At the r²SCAN level, orthorhombic Al5Ru6Cr (space group Cmmm, no. 65) shows a hyperbolic bandwidth of 0.00 eV and a ⟨ε2^inter⟩ (800–2500 nm) of 31. According to r²SCAN, Ba6Mg5Zn (space group Cmmm) has a C44 of 17.2 GPa, a C55 of 17.3 GPa and a C66 of 4.0 GPa. At the r²SCAN+rVV10 level, monoclinic C12H15N3S2 (space group Cc, no. 9) shows an energy above the convex hull of 192 meV/atom, a cohesive energy of 4.66 eV/atom and a ρ of 1.44 g/cc. At the r²SCAN level, monoclinic MgSeF6 (space group P2_1/c, no. 14) shows an electron DOS effective mass of 3.2 m_e, an effective density of states in the conduction band at room temperature of 1.4e+20 cm⁻³, an energy separation to the next conduction band of 0.00 eV, a mh of 11 m_e, a hole density-of-states effective mass of 23 m_e and an effective density of states for holes at room temperature of 2.8e+21 cm⁻³. According to r²SCAN, tetragonal Al2Ru2LaB (space group P4/mmm, no. 123) (remark: metallic, and in good metals electrons carry most of the heat) has a Wiedemann–Franz estimate of κe at room temperature of 26 W m-1 K-1, a ratio of bulk to shear moduli (K/G) of 1.40, a vl of 6.36 km s⁻¹, a sound velocity vT (shear mode) of 3.85 km s⁻¹, a mean acoustic wave velocity of 4.25 km s⁻¹, a characteristic Debye temperature Θ of 494 K and a minimum lattice thermal conductivity of 1.2 W m-1 K-1. According to r²SCAN, Y2Ni3ZnSn4 (space group P-4m2) has a formation enthalpy of -0.48 eV/atom. At the r²SCAN level, orthorhombic AuSc2Se (space group Cmcm, no. 63) shows a Drude plasma frequency of 3.18 eV, a root mean square (RMS) electron velocity on the Fermi surface of 4.10 ×10⁵ m/s, a ρ0 × λ of 21.3 ×10⁻¹⁶ Ω m², an ωp,min of 1.41 eV, a largest principal value of ωp of 4.41 eV and a resistivity–mean free path product along the best axis of 11.2 ×10⁻¹⁶ Ω m². According to r²SCAN, Cu3SbSe3 (space group Pnma) has a zz component of the Sb electric-field-gradient tensor in its principal axis system of -20.2 ×10²¹ V/m², an EFG asymmetry parameter η at the Sb site of 0.23, an absolute value of the nuclear quadrupole coupling constant of antimony of 265 MHz and a highest Sb NQR frequency of 78.6 MHz. According to r²SCAN, monoclinic Sc5MgS6 (space group C2/m, no. 12) has a reflectance (λ = 450 nm) of 6 %, a reflectance (λ = 550 nm) of 59 %, a reflectance (λ = 633 nm) of 72 % and a reflectance (λ = 650 nm) of 74 %. At the r²SCAN+rVV10 level, cubic Bi2Ba6NF (space group Fm-3m, no. 225) shows an imaginary part of the dielectric constant due to interband transitions at 3 eV of 11 and an imaginary part of the dielectric constant due to interband transitions at 5 eV of 3.6. According to r²SCAN, rhombohedral AuPd2Ba (space group R-3m, no. 166) has a Fermi-level density of states g(EF) in the presence of SOC of 0.32 per eV per atom. According to r²SCAN+rVV10, C13H17NO (space group P21) has a formation enthalpy of -0.17 eV/atom. According to r²SCAN, orthorhombic SnRu6Ti5 (space group Immm, no. 71) has a CIELAB lightness L* of 81, a CIE a* of -1, a CIE 1976 b* coordinate of -1 and a C*ab of 1. At the r²SCAN + SOC level, tetragonal K2RbOBr (space group P4/mmm, no. 123) shows a band gap Eg including spin-orbit coupling (r2SCAN) of 1.10 eV. According to HSE06, monoclinic CoSc3Si3 (space group C2/m, no. 12) has a theoretical bandgap energy of 0.00 eV. At the r²SCAN level, ScZr2InB (space group P4/mmm) shows a ⟨q_Bader⟩(Sc) of 1.50 e, a ⟨q_Bader⟩(Zr) of 1.34 e, a ⟨q_Bader⟩(In) of -1.79 e and a ⟨q_Bader⟩(B) of -2.40 e. At the r²SCAN level, YMg4Pd2 (space group P42/mnm) shows a reflectance (λ = 450 nm) of 60 %, a reflectance (λ = 550 nm) of 63 %, a reflectance (λ = 633 nm) of 68 % and a reflectance (λ = 650 nm) of 70 %. According to r²SCAN, tetragonal CuRh2Ti (space group P4/mmm, no. 123) has a volume of 13.4 Å3/atom. At the r²SCAN level, the 193Ir Mössbauer spectrum of Hf3NiIr2GaAl2 (space group Amm2) shows a chemical isomer shift of Ir relative to iridium metal of 1.47 mm/s. At the r²SCAN level, La2PtZn7 (space group P-4m2) shows a La 5d contribution to N(EF) in states per eV per La atom of 1.45, a La 4f contribution to N(EF) in states per eV per La atom of 0.11, a Pt 5d contribution to N(EF) in states per eV per Pt atom of 0.24 and a Zn 3d contribution to N(EF) in states per eV per Zn atom of 0.011. At the r²SCAN level, high-temperature YB3H12 shows a C11 of 80.3 GPa, a C12 of 7.4 GPa and a C44 of 11.4 GPa. At the r²SCAN + SOC level, triclinic C17H16N2 (space group P-1, no. 2) shows a valence-band spin splitting of 0.00 meV, a coefficient α of the SOC-induced valence-band spin splitting of 0.00 eV Å, a spin splitting of the conduction band of 0.00 meV and a SOC-induced spin-splitting parameter α (conduction band) of 0.00 eV Å. At the r²SCAN level, tetragonal RhNi3La2As4 (space group P-4m2, no. 115) shows a μ_0M_s of 0.076 T and a DOS spin polarization at EF of -11 %. According to r²SCAN, monoclinic BaBiC2O6 (space group C2/c, no. 15) has an imaginary part of the dielectric constant due to interband transitions at 3 eV of 0.24 and an imaginary part of the dielectric constant due to interband transitions at 5 eV of 1.0.